Computed values

According to HSE06, L12 VIr3 (uniaxial strain ε = -1.5% along [001]) has a min. optical phonon freq. at Γ (imag. as negative) of 116.1 cm^-1.
According to rev-vdW-DF2, Mo4Ag (space group I4/m) (remark: doubtful: it includes the strain energy of another functional's geometry) has a ΔH_f of 0.35 eV/atom.
According to PBEsol, PrRhSi (space group P4/nmm) has a V/N of 19.0 Å3/atom.
According to HSE06, Ag2Cu3Zn (space group P4/mmm) has a min. optical phonon freq. at Γ (imag. as negative) of 76.41 cm^-1.